Computed values

With r2SCAN+rVV10, we obtain for the reaction SnH4(g) → SnH3* + H* (dissociative adsorption) at the two atoms of one dimer (bare Si and bare Si) on Si(001)-(2×1):H surface, apart from the reacting sites (2.36 nm² cell) a ZPE correction to the activation barrier, relative to the adsorbed state of 0.00 eV, a zero-point vibrational contribution to the energy of the activated complex, relative to the separated reactants of 0.04 eV, a zero-point correction to E_ads before reaction of 0.04 eV and a ZPE(product) − ZPE(separated reactants) of 0.07 eV.

With r2SCAN+rVV10, we obtain for the reaction O-WF5* + BEt3 → O-WEtF4* + BEt2F (ligand swap with a co-reactant; following O-H* + WF6 → O-WF5* + HF; the grafted W is bonded to one O of the surface) on alpha-cristobalite SiO2 (101) surface, single silanol coverage 4.9 /nm² (1.63 nm² cell) a ZPE correction to the activation barrier, relative to the adsorbed state of 0.01 eV, a zero-point vibrational contribution to the energy of the activated complex, relative to the separated reactants of -0.01 eV, a zero-point correction to E_ads before reaction of -0.02 eV and a change in the reaction energy on including ZPE, for separated reactants going to separated products of 0.00 eV.